Within r²SCAN, Ba₅Pb₃ [#140] (at the r2SCAN equilibrium geometry) (remark: the structure isn't fully relaxed; its Fermi surface is small, so slight doping could change this greatly) is found to have a Fermi velocity averaged over the Fermi surface of 2.92 ×10⁵ m/s. Within transition-state theory on r2SCAN+rVV10, MoO2Cl2 adsorbed on a full inhibitor layer of 1,3-diisopropylimidazol-2-ylidene (bound by IiPr + H* → C9H17N2*; 0.7 per nm²) on OH-terminated amorphous SiO₂ (4.1 OH nm⁻²) (10 Pa gas pressure, 1.45 nm² cell) (remark: not checked against measurements; one patch of a glass that a learned potential made; the slab has a lower form; with estimated vibrations) is found to have a log10 of the equilibrium site occupancy (fraction of sites) by the intact molecule at 400 °C, neglecting reactions of -1.9.